Task: estimate the r2SCAN+rVV10 result for the reaction SiH4(g) → SiH3* + H* (dissociative adsorption) at two bonded surface atoms (bare Ge and bare Ge) on otherwise H-terminated Si(110) (1.25 nm² cell) (remark: not checked against measurements).
Answer: adsorption energy before reaction (negative if bound) -0.32 eV and reaction energy (from the separated reactants to the product) -1.74 eV

Q: What does HSE06-D3(BJ)//r2SCAN+rVV10 with a ωB97M-V cluster correction give for the etch step (*O)2(*SiH)SiF + HF(g) → (*O)(*SiH)SiF2 + *OH (HF breaking the Si-O back bond; O inserted in two of its back bonds) on H-terminated Si(100)-(2×1) (one H per dimer atom) (1.18 nm² cell) (remark: not checked against measurements)?
A: The adsorption energy before reaction (negative if bound) is -0.33 eV and the reaction energy (from the separated reactants to the product) is -0.48 eV.

Task: estimate the HSE06-D3(BJ)//r2SCAN+rVV10 with a CCSD(T) cluster correction result for the etch step (*O)SiF3 + HF(g) → *OH + SiF4(g) (HF breaking the last Si-O back bond; once the site has reacted with 2 HF) on (101) face of low cristobalite (SiO2) bearing 4.9 F atoms per nm² (1.63 nm² cell) (remark: not checked against measurements).
Answer: adsorption energy before reaction (negative if bound) -0.32 eV, reaction energy (from the separated reactants to the separated products) -0.04 eV, reaction energy (from the separated reactants to the adsorbed products, before desorption) -0.41 eV and desorption energy of the gaseous product 0.37 eV